First-principles data

[DFT (r2SCAN)] vanadium aluminum carbide (P63/mmc, no. 194), Mg_V center (remark: not checked against measurements): solution energy (against bulk Mg and bulk V) = 2.08 eV
[LDA on r2SCAN+rVV10 geometries] a shorted capacitor of polar (Pca21) Hf0.5Zr0.5O2 (001) between W(110) electrodes, 8 cation planes thick, ordered alloy, bcc W strained to fit the film, single domain, polarization counted from cubic fluorite, with Ge in place of all the outermost cations at its top interface, polarized away from the top interface (remark: the same calculation in HSE06 missed its lab check; an interface reacted): electron barrier (interface that the polarization points away from) = 2.37 eV, electron barrier (interface that the polarization points toward) = 1.70 eV, hole barrier (interface that the polarization points away from) = 1.65 eV, hole barrier (interface that the polarization points toward) = 2.33 eV
[binary-encounter-Bethe (BEB) theory on G0W0 levels//ωB97X-D3(BJ)] gaseous BiCl3, name: bismuth trichloride (remark: not checked against measurements): electron energy at the peak of the ionization cross section = 64 eV
[PBEsol on HSE06 geometries] ordered Hf0.5Zr0.5O2 (Pc, no. 7), N_O–C_O center, polar orthorhombic phase, Hf and Zr in alternate (001) planes, charge 0, spin 1/2, on the O site with 2 Hf and 2 Zr at a mean 2.19 Å and the O site with 2 Hf and 2 Zr at a mean 2.19 Å, about C1 symmetry, nucleus: Hf with 6 O at 2.02 to 2.22 Å and 1 N at 2.41 Å, 3.63 Å from the atom with the most spin: net spin on the atom (in its Voronoi cell) = 0.027 electrons
[DFT (r2SCAN)] Zn/Si co-substituted wurtzite AlN with cation-site fractions of 16.7% Zn and 16.7% Si, (0001) film at +2% biaxial strain, one quasi-random Al32Zn8Si8N48 cell, uniform polarization reversal through the layered hexagonal structure (remark: the same calculation in r2SCAN+rVV10 missed its lab check; real films switch at far lower fields): intrinsic coercive field from the path's steepest slope (forward) = 35.6 MV/cm, intrinsic coercive field from the path's steepest slope (backward) = 35.5 MV/cm
[r2SCAN-D4//ωB97X-D3(BJ)] the product complex of the gas-phase ligand exchange TaF5 + GeH4 → TaHF4 + GeH3F, singlet (remark: not checked against measurements): enthalpy at 298 K relative to the separated reactants = 77.3 kJ/mol
[hybrid DFT (HSE06)] Y/F co-substituted polar orthorhombic Hf0.5Zr0.5O2, Y at 12.5% of the cation sublattice and F at 6.25% of the anion sublattice, stress-free, one quasi-random Hf14Zr14Y4O60F4 cell, single domain, axis 1 the long one and 3 along the polarization as counted from fluorite (remark: not checked against measurements): elastic constant C44 = 86 GPa, elastic constant C55 = 76 GPa, elastic constant C66 = 111 GPa
[r2SCAN-D4//rev-vdW-DF2] solid Ca(C14H23)2(thf) (C14H23 has SMILES CC(C)c1cc(C(C)C)c(C(C)C)[cH-]1), molecular crystal, space group C2/c, 2 formula units per primitive cell, hypothetical packing copied from the Sr analogue (remark: the same calculation in rev-vdW-DF2 missed its lab check on differences between like compounds): sublimation enthalpy at 298 K = 148.0 kJ/mol